Calculated properties

Task: estimate the PET-OMat-S (machine-learned potential) result for Mo2W7 (P-3m1).
Answer: energy of formation -0.01 eV per atom

Q: What does DFT (LDA) give for Hf2Ir2Co2InAl (P-4m2, tetragonal) (remark: doubtful: it includes the strain energy of another functional's geometry)?
A: The energy of formation is -0.66 eV per atom.

Task: estimate the BEEF-vdW result for BS (P63mc, hexagonal).
Answer: energy of formation 0.51 eV per atom

Q: What does DFT-PBEsol give for 2H-LiTaSe2 (P63/mmc)?
A: The energy of formation is -1.05 eV per atom.

Q: What does DFT-PBEsol give for AcCd2BiO6 (R3, rhombohedral) (R3 atomic arrangement with 50% mixed pairs)?
A: The energy of formation is -1.66 eV per atom.

Task: estimate the RPA@r²SCAN result for SrPbMgH6 (P3m1).
Answer: energy of formation -0.11 eV per atom

Q: What does PET-MAD-S 1.6 (machine-learned potential) give for Sr3Mg3SeTeS4 (C2, monoclinic)?
A: The energy of formation is -1.88 eV per atom.

Task: estimate the TM result for Hf4CN (Cmmm, orthorhombic).
Answer: energy of formation -1.04 eV per atom

Task: estimate the PET-OMat-S (machine-learned potential) result for Mn3Ge (I4/mmm).
Answer: energy of formation -0.12 eV per atom

Task: estimate the DFT-r2SCAN result for NbRu5C4 (P4/mmm, tetragonal).
Answer: energy of formation 0.75 eV per atom

Task: estimate the SCAN result for ZrTa5C4 (P3m1, trigonal) (remark: doubtful: it includes the strain energy of another functional's geometry).
Answer: energy of formation -0.42 eV per atom

Task: estimate the MACE-MPA-0 (machine-learned potential) result for Ir3NiSi2 (Ibam, orthorhombic).
Answer: energy of formation -0.49 eV per atom

Q: What does DFT-PBEsol give for Ti2MoGa2 (P4/mbm)?
A: The energy of formation is -0.38 eV per atom.

Task: estimate the BEEF-vdW result for Pt2Zr2O (P4/mmm, tetragonal).
Answer: energy of formation -1.15 eV per atom

Task: estimate the DFT-HSE06 result for VCu3 (Pm-3m, cubic) (remark: doubtful).
Answer: energy of formation 0.05 eV per atom

Q: What does DFT-PBEsol give for HfFe6Ge4Si2 (P6/mmm, hexagonal) (remark: doubtful)?
A: The energy of formation is -0.44 eV per atom.

Task: estimate the rev-vdW-DF2 result for GaIn3P2Sb2 (Pm, monoclinic).
Answer: energy of formation -0.08 eV per atom

Q: What does DFT-HSE06 give for Nb5VCoCu (Pmm2, orthorhombic) (remark: doubtful: it includes the strain energy of another functional's geometry)?
A: The energy of formation is 0.12 eV per atom.

Q: What does MACE-MPA-0 (machine-learned potential) give for BaAg4Se3 (Cmcm, orthorhombic)?
A: The energy of formation is -0.57 eV per atom.

Task: estimate the DFT-HSE06 result for Ta3Pt5 (Cmmm, orthorhombic) (remark: doubtful: it includes the strain energy of another functional's geometry).
Answer: energy of formation -0.71 eV per atom

Task: estimate the MACE-MPA-0 (machine-learned potential) result for CrCo3 (Pmmm, orthorhombic).
Answer: energy of formation 0.07 eV per atom

Q: What does rev-vdW-DF2 give for SbAsTe3 (C2/m, monoclinic)?
A: The energy of formation is -0.05 eV per atom.

Q: What does MS0 give for Hf2S3Te (C2/m) (remark: doubtful: it includes the strain energy of another functional's geometry)?
A: The energy of formation is -1.44 eV per atom.

Q: What does TPSS give for V4AuAlGe2 (P-6m2) (remark: doubtful: it includes the strain energy of another functional's geometry)?
A: The energy of formation is -0.02 eV per atom.